## C11H14N2OS (space group P-1, #2)
r2SCAN+rVV10 results
dNN(H–N): 1.02 Å
dNN(C–H): 1.08 Å
dNN(C–O): 1.23 Å
dNN(C–N): 1.33 Å
first-neighbor distance r(C–C): 1.39 Å
dNN(C–S): 1.68 Å

## BaNpS3 (space group Pnma, #62)
r2SCAN+rVV10 results
hole mass along the a-axis: 1.7 m₀
effective mass of holes in the b direction: 2.8 m₀
c-axis hole mass mh,c: 3.4 m₀

## TlOsH2Br8 (space group C2/m, #12)
r2SCAN+rVV10 results
magnitude of ms(Os) with SOC: 1.47 μ_B

## D022 TaNi3 (space group I4/mmm, #139)
r²SCAN results
CIELAB lightness L*: 80
CIELAB a*: 0.00
b* coordinate in CIELAB colour space: -3
C*: 3

## MnFe6P4 (space group P-6m2, #187)
r²SCAN results
μ0M: 1.21 T
electron spin polarisation at εF: -22 %

## Rb2Ag2PdCl6 (space group C2/m, #12)
r2SCAN+rVV10 results
main component Vzz of the EFG tensor at Rb: -3.20 ×10²¹ V/m²
EFG asymmetry (Rb): 0.76
modulus of the rubidium nuclear quadrupole coupling e²Qq/h: 10.3 MHz
highest Rb NQR frequency: 5.65 MHz
main component Vzz of the EFG tensor at Ag: 11.8 ×10²¹ V/m²
EFG asymmetry (Ag): 1

## NpNF (space group Pmmn, #59)
r²SCAN results
volume per atom: 14.5 Å3/atom

## Sr3Pd4In2 (space group C2/m, #12)
r²SCAN results
elastic modulus c46: 3.5 GPa

## La3NiIr2Sn3 (space group P-62m, #189)
r²SCAN results
volume per atom: 22.7 Å3/atom

## CoAl2 (space group Fd-3m, #227)
r²SCAN results
imaginary dielectric function ε2 (interband only) at 0.5 eV: 19
imaginary dielectric function ε2 (interband only) at 0.75 eV: 6.3
imaginary dielectric function ε2 (interband only) at 1 eV: 20
imaginary dielectric function ε2 (interband only) at 1.25 eV: 36
imaginary dielectric function ε2 (interband only) at 1.5 eV: 32
imaginary dielectric function ε2 (interband only) at 2 eV: 18

## LaSc2Al3 (space group P4/mmm, #123)
r²SCAN results
elastic modulus c11: 82.9 GPa
elastic modulus c12: 59.7 GPa
elastic modulus c13: 57.4 GPa
elastic modulus c33: 101 GPa
elastic modulus c44: 72.1 GPa
elastic modulus c66: 78.9 GPa

## CrTi2V3(PO4)6 (space group P1)
HSE06 results
largest absolute integrated magnetization in any Cr atomic sphere: 2.40 μ_B
largest absolute integrated magnetization in any V atomic sphere: 1.50 μ_B
largest absolute integrated magnetization in any Ti atomic sphere: 0.72 μ_B

## Sc2PtSi (space group P21/m, #11)
r²SCAN results
σ_abs/V for a small spherical nanoparticle in water at λ = 400–700 nm: 19 μm²/μm³
σ_abs/V for a small spherical nanoparticle in water at λ = 700–1350 nm: 4.5 μm²/μm³

## Hf2CrAl (space group P4/mmm, #123)
r²SCAN results
plasma energy ħω_p: 3.47 eV
rms electron group velocity at EF: 3.63 ×10⁵ m/s
ρ0 × λ: 16.4 ×10⁻¹⁶ Ω m²
lowest Drude plasma frequency: 2.89 eV
ωp,max: 3.73 eV
product of resistivity and electron mean free path along the most favourable axis: 14.1 ×10⁻¹⁶ Ω m²

## SrCu2Sn2 (space group C2/m, #12)
r²SCAN results
⟨ε2^inter⟩ (800–2500 nm): 16

## MnNiPd6 (space group P4/mmm)
r²SCAN results
logarithmic volume derivative of the magnetic moment: 0.24
inverse volume compressibility: 172 GPa

## BaAg2SiSe2S2 (space group Fmm2)
r2SCAN+rVV10 results
dNN(Si–S): 2.12 Å
dNN(Si–Se): 2.28 Å
dNN(Ag–S): 2.64 Å
dNN(Ba–S): 3.29 Å

## Ca2CoPoO6 (space group P21/c, #14)
r2SCAN+U results
dNN(Po–O): 2.06 Å
dNN(Co–O): 2.09 Å
dNN(Ca–O): 2.33 Å

## C2H3MnN9O (space group P21/c, #14)
r2SCAN+rVV10 results
heat of formation: -0.15 eV per atom

## W4Ir5Ga (space group P4/mmm, #123)
r²SCAN results
plasma energy ħω_p: 6.19 eV
rms electron group velocity at EF: 7.76 ×10⁵ m/s
ρ0 × λ: 10.5 ×10⁻¹⁶ Ω m²
lowest Drude plasma frequency: 4.74 eV
ωp,max: 6.80 eV
product of resistivity and electron mean free path along the most favourable axis: 8.66 ×10⁻¹⁶ Ω m²

## Bi9Sb (space group Cm, #8)
r2SCAN+rVV10 results
elastic modulus c46: -3.5 GPa

## CaC2-type barium dicarbide
r2SCAN+SOC results
spin splitting of the valence band: 0.00 meV
spin-splitting coefficient αVB: 0.00 eV Å
conduction-band spin splitting Δc: 0.00 meV
CB spin-splitting coefficient α: 0.00 eV Å

## HfMnPt6 (space group P4/mmm, #123)
r²SCAN results
plasma energy ħω_p: 4.60 eV
rms electron group velocity at EF: 4.33 ×10⁵ m/s
ρ0 × λ: 11.4 ×10⁻¹⁶ Ω m²
lowest Drude plasma frequency: 4.07 eV
ωp,max: 4.84 eV
product of resistivity and electron mean free path along the most favourable axis: 10.5 ×10⁻¹⁶ Ω m²

## Li4FeSbO6 (space group C2)
r2SCAN+U shifted to the HSE06 gap results
E_onset (direct absorption, α = 1/μm): 3.93 eV
calculated energy difference ΔE (absorption onset minus band gap): 0.11 eV
E_onset (direct absorption, α = 10/μm): 4.83 eV
α_direct at λ = 589 nm: 0.00 per μm
maximum theoretical PV efficiency for a 0.5-micrometer-thick absorber (direct absorption only): 0.1 %

## Na2CaHfH8 (space group I-4, #82)
r²SCAN results
in-plane (ab) hole effective mass: 2.9 m₀
c-axis hole mass mh,c: 6.3 m₀

## SrCrSn(PO4)3 (space group R-3)
r2SCAN+U results
elastic modulus c11: 104 GPa
elastic modulus c12: -0.7 GPa
elastic modulus c13: 52.6 GPa
elastic modulus c33: 200 GPa
elastic modulus c44: 70.3 GPa
elastic modulus c14: -8.6 GPa

## Sc2Ru3Ga5 (space group C2/c, #15), 99Ru Mössbauer effect
r²SCAN results
mean IS (vs. metallic Ru): -0.43 mm/s

## C26H24CdF2N8O10 (space group P-1, #2)
r2SCAN+rVV10 results
average Cd Bader charge: 1.40 e
average C Bader charge: 0.65 e
average O Bader charge: -1.27 e
average N Bader charge: -1.32 e
average H Bader charge: 0.27 e
average F Bader charge: -0.68 e

## YPdAg2 (space group Cmcm)
r²SCAN results
real part of the relative permittivity at 633 nm: -6.1
imaginary permittivity ε″ at 633 nm: 12

## InTiTaO6 (space group P-31c, #163)
r²SCAN results
bulk/shear modulus ratio: 2.11
longitudinal sound velocity: 6.59 km/s
shear wave velocity: 3.55 km/s
mean acoustic wave velocity: 3.96 km/s
Debye temp.: 521 K
amorphous limit of the lattice thermal conductivity: 1.5 W m⁻¹ K⁻¹

## Sr2CaMoO6 (space group C2/m, #12)
r²SCAN results
G: 52.6 GPa
Young's modulus: 138 GPa
Poisson's ratio ν: 0.32
calculated density: 4.89 g/cm³
inverse volume compressibility: 124 GPa
universal anisotropic index: 0.84

## La7SiBi2N2 (space group I4/mmm)
r2SCAN+rVV10 results
dNN(La–N): 2.42 Å
dNN(La–Si): 3.40 Å
dNN(La–Bi): 3.42 Å